formula; symmetry; method; conduction-band density-of-states effective mass [mₑ]; effective density of states in the conduction band at 300 K [per cm³]; separation between the lowest conduction band and the next one of the same spin [eV]; energy separation to the opposite-spin conduction band minimum [eV]; hole effective mass mh* [mₑ]; hole DOS effective mass [mₑ]
Eu2 N8 Si5; Pmn2₁; r²SCAN; 1.6; 4.9e+19; 0.11; 0.73; 44; 17